Computed values

Crystal & System & Theory & Remark & IP (average of both sides) [eV] & Average electron affinity (EA) of the top and bottom surfaces [eV] & Calculated energy gap (counting any surface states) [eV] \\
\hline
isolated slab with 2 metal-atom layers built from bulk P42/nmc ZrO2 in the (110) orientation & Miller indices refer to a 3.6 × 3.6 × 5.2 Å cell, 2 O per 26 Å² cell on each surface replaced by 2 F each & HSE06 on r2SCAN+rVV10 geometries & not checked against measurements; the film left that phase as it relaxed, and what it became depends on the search; the k-mesh can miss a band edge & 8.70 & 2.88 & 5.81 \\